{"formula": "CoNi4Al5", "sg": "No. 12", "xc": "GGA-PBEsol", "energy of formation [eV per atom]": -0.65}
{"formula": "2H-MoSSe", "case": "ultrathin sheet, 1 layer", "xc": "r²SCAN+D3(BJ)", "energy of formation [eV per atom]": -0.81}
{"formula": "ilmenite CdSnO3", "xc": "SevenNet-0 (machine-learned potential)", "energy of formation [eV per atom]": -1.47}
{"formula": "Ru4Ni", "sg": "No. 71", "xc": "GGA-PBEsol", "energy of formation [eV per atom]": 0.11}
{"formula": "HfPdSi2", "sg": "No. 26", "xc": "r²SCAN+rVV10+SOC", "remark": "doubtful: it includes the strain energy of another functional's geometry", "energy of formation [eV per atom]": -0.46}
{"formula": "AuIn6Bi2", "sg": "No. 10", "xc": "HSE", "remark": "doubtful: it includes the strain energy of another functional's geometry", "energy of formation [eV per atom]": -0.04}
{"formula": "La4Pt6ZnHgSn8", "sg": "No. 121", "xc": "PET-MAD-S 1.6 (machine-learned potential)", "energy of formation [eV per atom]": -0.85}
{"formula": "In3GaAl2AsSb5", "sg": "No. 1", "xc": "r²SCAN", "energy of formation [eV per atom]": -0.27}
{"formula": "In4AlSb5", "sg": "No. 119", "xc": "r²SCAN+rVV10", "energy of formation [eV per atom]": -0.20}
{"formula": "RbCaVI2Cl4", "sg": "C2", "xc": "GGA-PBEsol", "energy of formation [eV per atom]": -1.64}
{"formula": "MnAu6Ag2", "sg": "No. 12", "xc": "GGA-PBEsol", "energy of formation [eV per atom]": -0.05}
{"formula": "Lu6TeO12", "sg": "No. 148", "xc": "SOGGA11", "remark": "doubtful: it includes the strain energy of another functional's geometry", "energy of formation [eV per atom]": -2.65}
{"formula": "Cd3SSe2", "sg": "No. 9", "xc": "MACE-MPA-0 (machine-learned potential)", "energy of formation [eV per atom]": -0.64}
{"formula": "MoCr", "sg": "No. 221", "xc": "HSE", "remark": "doubtful: it includes the strain energy of another functional's geometry", "energy of formation [eV per atom]": 0.53}
{"formula": "V2Mo", "sg": "I4/mmm", "xc": "r²SCAN+SOC", "energy of formation [eV per atom]": -0.09}
{"formula": "Ti4GaN2", "sg": "No. 63", "xc": "HSE", "energy of formation [eV per atom]": -1.33}